DFT results

| crystal | space group | method | result |
|---|---|---|---|
| orthorhombic Ba2Cu3Zn | No. 69 | r2SCAN meta-GGA | shortest Cu–Cu distance 2.51 Å; distance between the nearest copper and zinc atoms 2.56 Å; distance between the nearest barium and copper atoms 3.37 Å |
| Na2AgRhBr6 | R3 | HSE06 hybrid DFT | calculated lowest direct bandgap 2.44 eV; calculated band gap with SOC 2.29 eV |
| CdC10N2H8I2 | Cmmm | r²SCAN+rVV10 | average net Bader charge per N atom -1.34 e; average net Bader charge per H atom 0.08 e; average net Bader charge per Cd atom 1.05 e; average net Bader charge per C atom 0.21 e; average net Bader charge per I atom -0.57 e |
| Zr10MoBi5 | I422 | r2SCAN meta-GGA | B_0 108 GPa |